* c-elemental silicon, Zn_{Si}, neutral defect with 2 unpaired electrons, concentration 1 × 10²⁰ cm⁻³: PBEsol (partly with r²SCAN force constants) + T-matrix and Boltzmann transport (remark: the same calculation in r2SCAN missed its lab check; leaves out scattering by the defect's spin or reorientation; rough, as its electronic state depends on the k-points) reduction of the lattice thermal conductivity at 300 K 53 %, added thermal resistivity at 300 K 8.5 m K/kW
* 3C-carborundum, K_{C}, q = +3, defect density 1×10²⁰ cm⁻³, without phonon-carrier scattering: r²SCAN + T-matrix and Boltzmann transport (remark: this method missed its lab check on dopants that give free carriers; the defect's scattering is probably a little low; may not be converged in the phonon mesh) reduction of the lattice thermal conductivity at 300 K 59 %, added thermal resistivity at 300 K 2.9 m K/kW
* c-indium sesquioxide, B_{In}, off-center B at the In(C2) site, vacancy-interstitial-like geometry, charge-neutral, defect density 1e20 cm⁻³: PBEsol (partly with r²SCAN force constants) + T-matrix and Boltzmann transport (remark: the same calculation in r2SCAN missed its lab check) reduction of the lattice thermal conductivity at 300 K 32 %, added thermal resistivity at 300 K 37 m K/kW
* wurtzite indium(III) nitride (space group P63mc, #186), vacant N lattice site, q = +3, defect density 1×10²⁰ cm⁻³, without phonon-carrier scattering, orientational average: PBEsol (partly with r²SCAN force constants) + T-matrix and Boltzmann transport (remark: the same calculation in r2SCAN missed its lab check on dopants that give free carriers; the defect's scattering is probably a little low; the host's gap nearly or wholly closes in this functional; a lower structure may have been missed; this charge state may not be the stable one) reduction of the lattice thermal conductivity at 300 K 66 %, added thermal resistivity at 300 K 17 m K/kW